DFT-HSE06 gives a nearest-neighbor H_i–Na_Mg pair in magnesium oxide (MgO) in Fm-3m, cubic (charge -1, spin 1/2, about C3v symmetry, nucleus: Mg with 6 O at 1.98 to 2.12 Å, 3.53 Å from the atom with the most spin, mean of 3 alike) (remark: this charge is never the stable one; the isotropic part lacks core polarization) a principal value of A(²⁵Mg) with the lowest magnitude of -0.70 MHz, a magnesium-25 hyperfine interaction along the principal axis of second-strongest coupling of -0.80 MHz and a principal value of A(²⁵Mg) with the greatest magnitude of -1.29 MHz.